First-principles data

Al1 As1 Ga1 N1 (space group No. 115); PET-OMat-S (machine-learned potential); E_f: -0.36 eV atom⁻¹
Hf3 P4 (space group No. 220); hybrid DFT (HSE06) (remark: doubtful: it includes the strain energy of another functional's geometry); E_f: -1.13 eV atom⁻¹
Au2 Cu1 V1 (space group No. 119); AM05 (remark: not the ground state); E_f: 0.08 eV atom⁻¹
H2 S1 Zr1 (space group No. 160); MACE-MPA-0 (machine-learned potential); E_f: -0.91 eV atom⁻¹
As2 Br2 O6 Ti1 (space group No. 147); HSE06+D3(BJ); E_f: -1.52 eV atom⁻¹
Ca3 Cu2 P4 Zn2 (space group No. 164); DFT (r2SCAN); E_f: -0.93 eV atom⁻¹
Ag1 Y4 Zn1 (space group No. 123); rSCAN (remark: doubtful: it includes the strain energy of another functional's geometry); E_f: -0.22 eV atom⁻¹
Hf1 Se2 Te2 Ti1 (space group No. 164); rVV10; E_f: -0.88 eV atom⁻¹
Ba2 Pd1 Pt1 Te2 (space group No. 7); DFT (LDA) (remark: doubtful: it includes the strain energy of another functional's geometry); E_f: -1.16 eV atom⁻¹
Li1 Rb1 Te1 (space group No. 187); DFT (r2SCAN); E_f: -1.21 eV atom⁻¹
RbLiMg3O4 (space group Cm); BEEF-vdW; E_f: -2.34 eV atom⁻¹
Mg1 Rb2 S4 Si1 (space group No. 121); DFT (r2SCAN); E_f: -1.37 eV atom⁻¹
Ag1 C1 N1 O1 (space group No. 63); rev-vdW-DF2 (remark: doubtful: it relaxed to a cell whose proportions differ from the given one's by over 8%); E_f: 0.32 eV atom⁻¹
GaBr2I (space group P63/mmc); DFT (r2SCAN); E_f: -0.40 eV atom⁻¹
Fr4 Sb2 Zn1 (space group No. 166); r²SCAN+SOC; E_f: -0.55 eV atom⁻¹
P4 Si1 Tl2 Zn1 (space group No. 121); DFT-PBEsol; E_f: -0.02 eV atom⁻¹